Calculated properties

DD-r2SCAN predicts that an Al vacancy in rhombohedral AlLaO3 (spin-polarized, total moment 0 μB at charge state -1 and 1 μB at charge state -2) (remark: one charge is never the lowest (negative U); from an extrapolated curve; such values missed their lab check) has a lattice relaxation energy in charge state -1, starting from the relaxed structure of charge state -2 of 2.09 eV and a lattice relaxation energy in charge state -2, starting from the relaxed structure of charge state -1 of 5.21 eV.
HSE06 predicts that C on La's site in hexagonal La2O3 (P-3m1) (net spin 2 μB at charge +3 and 1 μB at charge +2) (remark: the same atoms are lower as another defect; the host also self-traps holes; such barriers missed their lab check, and real ones can be far lower) has a classical activation energy for hole capture at charge +2, from the CC diagram of 0.09 eV.
r²SCAN gives 1L AgLaP2S6 (CuInP2S6 prototype) (polarization down, relaxed from polar initial positions) (remark: not checked against measurements) a VBM relative to the vacuum level above of -6.661 eV and a conduction band minimum relative to the top vacuum level of -3.912 eV.
ωB97X-D3(BJ) gives the transition state of the gas-phase protolysis MoCp2Cl2 + CH3OH → Mo(CH3O)CpCl2 + CpH (singlet-state reaction) (remark: spin-contaminated) a d(Mo–C) of the breaking bond of 2.47 Å, a Mayer bond order (MBO) of the Mo–C bond being broken of 0.90, a d(H–O) of the breaking bond of 1.33 Å, a Mayer bond order (MBO) of the H–O bond being broken of 0.29, a r(Mo–O) for the bond being formed of 1.98 Å and a Mayer bond order between the bond-forming Mo and O atoms of 0.65.
HISS predicts that a complex of antisite Si on the C sublattice and a Mg substitutional on Si in 4H-CSi (kk configuration on the C and Si sublattices, M = 2 μ_B (q = +2) and 1 μ_B (q = +1), metastable structure at q = +1) (remark: one charge is never the lowest (negative U); it has rearranged away from the named sites; such barriers missed their lab check, and real ones can be far lower) has a Marcus-theory energy barrier to electron capture, initial charge +2 of 0.53 eV, a classical activation energy for hole capture at charge +1, from the CC diagram of 2.42 eV and a ΔE_b for h⁺ capture (Marcus), initial charge state +1 of 2.45 eV.
HSE06-D3(BJ)//r2SCAN+rVV10 predicts that the reaction Sc* + 3 F* + 2 SiI4(g) → Sc vacancy + ScFI2(g) + 2 SiFI3(g) at a top Sc atom (originally bonded to 5 F) on ScF3(100) slab at its fivefold-coordinated site (surface unit cell of 1.62 nm²) (remark: r2SCAN+rVV10 missed its lab check on which materials etch; includes a rearrangement of the surface; the vacancy's form may be peculiar to r2SCAN+rVV10) has an overall reaction energy per removed atom of 5.30 eV.
LAK on r2SCAN geometries predicts that a Zn atom (bonded to 5 O; 2.55 Å from the defect) at interstitial H (charge -1; as H on metal; nearest metals In at 1.9 Å, In at 2.5 Å, In at 2.5 Å, Zn at 2.5 Å and Ga at 2.7 Å) in amorphous mixed oxide of indium, gallium and zinc in the atomic proportions 2:1:3 (remark: such values missed their lab check; a learned potential made the glass; usually not the lowest form at this charge) has a zinc-67 quadrupolar coupling C_Q of -27.9 MHz.
PBEsol on r2SCAN+rVV10 geometries gives the short-circuited Mo(110)/Pca2_1-Hf0.5Zr0.5O2(001)/Mo(110) heterostructure (8 cation planes thick, ordered alloy, bcc Mo strained to fit the film, abrupt single-domain model, polarization counted from cubic fluorite, with La in place of all the outermost cations and 1/2 O removed for each outermost cation at its top interface, at the bottom electrode) (remark: the same calculation in r2SCAN+rVV10 missed its lab check; includes any change in the interface's bonding) an electron barrier with polarization pointing away from the electrode minus that with it pointing toward the electrode of 0.09 eV.